Compound & Symmetry & System & Functional & Remark & Result & observed \\
\hline
VHfCs$_{2}$Br$_{6}$ & P$\bar{3}$m1 & - & WC & - & DOS within ~0.2 eV of E$_{F}$ 0.363 states/eV per atom; DOS spin polarization near E$_{F}$ -84.15 %; max. atomic spin moment m$_{s}$ 1.685 Bohr magnetons & - \\
gold dioxide & Cmcm & - & PBE+D3(BJ) & - & DOS within ~0.2 eV of E$_{F}$ 0.770 states/eV per atom & - \\
ZnLaPt$_{2}$ & P4/mmm & - & DFT (PBE) & - & DOS within ~0.2 eV of E$_{F}$ 0.404 states/eV per atom; average Fermi velocity 6.175 10⁵ m/s; Voigt–Reuss–Hill shear modulus 24.58 GPa; Young's modulus (Voigt–Reuss–Hill average) 68.44 GPa; elastic modulus C$_{11}$ 114.9 GPa; elastic modulus C$_{12}$ 86.83 GPa & - \\
CoCu & P3m1 & +1% biaxial strain in the (0001) plane, other dimensions held & AM05 & - & DOS within ~0.2 eV of E$_{F}$ 0.844 states/eV per atom; DOS spin polarization near E$_{F}$ -59.66 %; max. atomic spin moment m$_{s}$ 1.659 Bohr magnetons & - \\
rock-salt yttrium antimonide & Fm$\bar{3}$m & under an applied pressure of 4 GPa & DFT (PBEsol) & - & DOS within ~0.2 eV of E$_{F}$ 0.149 states/eV per atom; melting temperature 2249 K; average Fermi velocity 7.936 10⁵ m/s & YSb (cubic, Fm-3m) at ambient pressure: melting point 2310 °C \\
PtWS$_{2}$Se$_{2}$ & P$\bar{3}$m1 & - & DFT (LDA) & doubtful & DOS within ~0.2 eV of E$_{F}$ 0.203 states/eV per atom & - \\
HfWC$_{2}$ & P$\bar{6}$m2 & - & DFT (PBEsol) & - & DOS within ~0.2 eV of E$_{F}$ 0.318 states/eV per atom; average Fermi velocity 7.021 10⁵ m/s & - \\
BiInCs$_{2}$Cl$_{6}$ & P4/mmm & shear strain of +4.5% between the [110] and [001] directions & PW91 & doubtful & DOS within ~0.2 eV of E$_{F}$ 0.166 states/eV per atom & - \\
InLiO & P4/mmm & - & DFT (PBE) & - & DOS within ~0.2 eV of E$_{F}$ 0.147 states/eV per atom & - \\
CoFeMn$_{2}$ & P4/mmm & - & PBE+rVV10L & - & DOS within ~0.2 eV of E$_{F}$ 0.978 states/eV per atom; DOS spin polarization near E$_{F}$ 79.75 %; max. atomic spin moment m$_{s}$ 2.771 Bohr magnetons & - \\
MoNbN$_{2}$ & P$\bar{6}$m2 & under an applied pressure of 10 GPa & DFT (PBEsol) & - & DOS within ~0.2 eV of E$_{F}$ 0.419 states/eV per atom; average Fermi velocity 5.174 10⁵ m/s & - \\
BaSc2ZrS4 & C2/m & +0.75% biaxial strain in the (001) plane & DFT (PBE) & - & DOS within ~0.2 eV of E$_{F}$ 0.419 states/eV per atom; strain energy 0.983 meV per atom; average in-plane normal stress (+ tensile, − compressive) 0.937 GPa & - \\
ordered PbGe$_{0.25}$Sn$_{0.75}$ & P2 & - & DFT (PBEsol) & - & DOS within ~0.2 eV of E$_{F}$ 0.185 states/eV per atom & - \\
WTaC$_{2}$ & R$\bar{3}$m & - & DFT (PBE) & - & DOS within ~0.2 eV of E$_{F}$ 0.388 states/eV per atom; average Fermi velocity 7.310 10⁵ m/s & - \\
Ni$_{2}$PdPtGe$_{4}$ & Pm & ε_[010] = -0.75%, uniaxial & DFT (PBEsol) & - & DOS within ~0.2 eV of E$_{F}$ 0.366 states/eV per atom; strain energy 0.271 meV per atom; uniaxial stress (tension positive) -0.765 GPa & - \\
strontium cobaltite & Pm$\bar{3}$m & with the lattice vectors of SrSnO$_{3}$ & DFT (PBE) & - & DOS within ~0.2 eV of E$_{F}$ 0.841 states/eV per atom; DOS spin polarization near E$_{F}$ -68.53 %; max. atomic spin moment m$_{s}$ 2.345 Bohr magnetons & unstrained SrCoO3 (cubic perovskite, Pm-3m): ordered moment 2.1 μB (polycrystal, for Co, electrochemical synthesis) \\